Calculated properties

| compound | space group | functional | remark | energy of mixing from Cs2TeBr4I2 and K2TeBr4I2 in the I4/mmm structure [meV/atom] |
|---|---|---|---|---|
| CsKTeBr$_{4}$I$_{2}$ | No. 119 | PBEsol | doubtful: the cell and its end members may not have kept one structure | 1.891 |